Formula	Space group	Method	Result	experimental value
MnTe	P21/m, No. 11	r2SCAN+rVV10 shifted to the HSE06 gap	index of refraction at 31° to the a-axis for a wavelength of 589 nm 3.20; refractive index nb at 589 nm 3.51; principal refractive index at 589 nm (axis inclined 41° to c) 3.70	MnTe (P63/mmc): refractive index = 3.24 (in the basal plane, measured between 8 and 14 um, light propagating along c)
Ti2CuGa	P4/mmm, No. 123	r²SCAN	Ti 3d PDOS per atom integrated over occupied states 3.0; band center ε_3d − EF of occupied Ti states -1.71 eV; Cu 3d PDOS per atom integrated over occupied states 9.6; band center ε_3d − EF of occupied Cu states -3.39 eV; Ga 4s PDOS per atom integrated over occupied states 1.1; band center ε_4s − EF of occupied Ga states -7.01 eV	-
PdCu3Al2	Fddd, No. 70	r²SCAN	unscreened intraband plasma energy 6.55 eV; smallest principal Drude plasma energy ħω_p 5.62 eV; lowest bulk plasmon energy 17.12 eV; −ε1/ε2 at 633 nm 1.0; solar absorptivity of the opaque material 30 %; light transmittance τv of a 10 nm layer 39 %	-
Ca2[B3O3(OH)6](OH)·3H2O	P-1, No. 2	r²SCAN	second-order elastic constant C44 25.6 GPa; second-order elastic constant C55 28.4 GPa; second-order elastic constant C66 26.9 GPa; second-order elastic constant C14 -3.0 GPa; second-order elastic constant C15 -9.1 GPa; second-order elastic constant C16 -3.3 GPa	-
orthorhombic CuGeO3	-	HSE	largest magnitude of the magnetisation integrated over one Cu-centred atomic sphere 0.76 μB	-
Gd3Mg2Au3Al	Amm2, No. 38	r²SCAN	unscreened plasma frequency 2.40 eV; vF,rms 2.80 ×10⁵ m/s; ρλ 27.7 ×10⁻¹⁶ Ω m²; plasma frequency along the direction where it is lowest 1.98 eV; maximum plasma frequency 3.02 eV; best-axis ρλ 19.1 ×10⁻¹⁶ Ω m²	-
Sc2MnGeSi	C2/m, No. 12	r²SCAN	bulk elastic modulus 98 GPa	-
Ba12IrAg6	R-3	r²SCAN	Ba–Ir nearest-neighbor distance 3.03 Å; Ba–Ag nearest-neighbor distance 3.27 Å	-
La3GaTe2	Fddd	r2SCAN+rVV10	unscreened plasma frequency 0.97 eV; vF,rms 1.95 ×10⁵ m/s; ρλ 114 ×10⁻¹⁶ Ω m²; plasma frequency along the direction where it is lowest 0.84 eV; maximum plasma frequency 1.09 eV; best-axis ρλ 92.4 ×10⁻¹⁶ Ω m²	-
Mg2In8Ga	P4/mmm, No. 123	r²SCAN	ε2^inter(0.5 eV) 159; ε2^inter(0.75 eV) 117; ε2^inter(1 eV) 81; ε2^inter(1.25 eV) 54; ε2^inter(1.5 eV) 39; ε2^inter(2 eV) 18	-
Sc8IrGa2	C2/m, No. 12	r²SCAN	formation energy -0.5 eV/atom	-
CrRh4CuAl2	P4/mmm	r²SCAN	unscreened plasma frequency 3.06 eV; vF,rms 3.71 ×10⁵ m/s; ρλ 21.1 ×10⁻¹⁶ Ω m²; plasma frequency along the direction where it is lowest 3.04 eV; maximum plasma frequency 3.09 eV; best-axis ρλ 19.5 ×10⁻¹⁶ Ω m²	-